First-principles data

LiMn2(PO4)2 (space group P1); DFT (r2SCAN); E_f: -2.3 eV/atom